{"formula": "LiAc2RuO6 (lithium actinium ruthenium oxide)", "sg": "C2/m, no. 12", "xc": "r2SCAN shifted to the HSE06 gap", "refractive index in the long-wavelength limit": 2.30, "electronic dielectric constant": 5.28, "index of refraction n for 589 nm light": 2.43, "zero-frequency electronic birefringence Δn(0)": 0.033, "birefringence at 589 nm": 0.056, "threshold energy for direct absorption of 1 per micrometer [eV]": 2.84}
{"formula": "Cs1 I1 Mo1 O6", "sg": "Pna21, no. 33", "xc": "DFT (r2SCAN)", "K/μ": 1.79, "compressional wave velocity [km s⁻¹]": 3.53, "sound velocity vT (shear mode) [km s⁻¹]": 2.00, "mean sound velocity vm [km s⁻¹]": 2.22, "Debye characteristic temperature [K]": 256, "minimum lattice thermal conductivity [W/m-K]": 0.63}
{"formula": "Ba-Pd-Ag compound Ba6PdAg5", "sg": "Cmmm, no. 65", "xc": "DFT (r2SCAN)", "CIELAB lightness L*": 71, "a*": -4, "b* (CIELAB color)": -7, "chroma C*": 8}
{"formula": "C33H34BLiN2O6", "sg": "P1, no. 1", "xc": "r2SCAN+rVV10", "m*_DOS (electrons) [m_0]": 10, "effective density of states at the conduction band edge at 300 K [cm^-3]": 7.9e+20, "energy offset of the second conduction band from the first [eV]": 0.46, "effective hole mass [m_0]": 13, "hole density-of-states effective mass [m_0]": 8.0, "VB effective density of states at 300 K [cm^-3]": 5.6e+20}